{"formula": "orthorhombic hafnium disilicide", "sg": "Cmcm", "case": "at the lattice parameters of NbSi₂", "xc": "DFT-PBEsol", "lowest optical phonon at the zone centre (negative if imaginary) [cm⁻¹]": 133.0}
{"formula": "rutile stannic oxide", "case": "under biaxial strain of +3% in the (100) plane", "xc": "DFT-PBEsol", "lowest optical phonon at the zone centre (negative if imaginary) [cm⁻¹]": 120.5}
{"formula": "hexagonal Sr-Ag compound SrAg₅", "sg": "P6/mmm", "case": "at the lattice parameters of SrMg₅", "xc": "HISS", "lowest optical phonon at the zone centre (negative if imaginary) [cm⁻¹]": 31.94}
{"formula": "Ta2Nb2CN", "sg": "Imm2", "xc": "DFT-PBEsol", "lowest optical phonon at the zone centre (negative if imaginary) [cm⁻¹]": 126.0}
{"formula": "RbZn4P2As", "sg": "P4/mmm", "xc": "DFT (LDA)", "lowest optical phonon at the zone centre (negative if imaginary) [cm⁻¹]": -82.99}
{"formula": "orthorhombic Ba-Sr-Pd compound Ba₂Sr₃Pd", "sg": "Immm", "case": "under biaxial strain of -2.4% in the (001) plane", "xc": "DFT-PBEsol", "lowest optical phonon at the zone centre (negative if imaginary) [cm⁻¹]": 29.79}
{"formula": "orthorhombic HfMo₂N (hafnium molybdenum nitride)", "sg": "Cmmm", "xc": "HSE03", "lowest optical phonon at the zone centre (negative if imaginary) [cm⁻¹]": 103.6}
{"formula": "orthorhombic K₂AgSb (potassium silver antimonide)", "sg": "Cmcm", "case": "-2.25% [100] uniaxial strain, lateral dimensions fixed", "xc": "DFT-PBEsol", "lowest optical phonon at the zone centre (negative if imaginary) [cm⁻¹]": 58.68}
{"formula": "orthorhombic PdP₂O₆", "sg": "Pmna", "case": "+3% [100] uniaxial strain, lateral dimensions fixed", "xc": "MACE-MPA-0 (machine-learned potential)", "lowest optical phonon at the zone centre (negative if imaginary) [cm⁻¹]": 54.21}
{"formula": "trigonal ordered Ba₀.₅Sr₀.₅AgP", "sg": "P3̄m1", "case": "under biaxial strain of -1.2% in the (0001) plane", "xc": "PET-MAD-S 1.6 (machine-learned potential)", "lowest optical phonon at the zone centre (negative if imaginary) [cm⁻¹]": 77.07}
{"formula": "rhombohedral PbGe₃ (lead germanide)", "sg": "R3̄m", "case": "at the lattice parameters of SnGe₃", "xc": "DFT-PBEsol", "lowest optical phonon at the zone centre (negative if imaginary) [cm⁻¹]": 20.12}
{"formula": "rhombohedral La-Co-Al compound LaCo₄Al₃", "sg": "R3̄m", "case": "at the lattice parameters of LaPt₄Al₃", "xc": "DFT-HSE06", "lowest optical phonon at the zone centre (negative if imaginary) [cm⁻¹]": -32.48}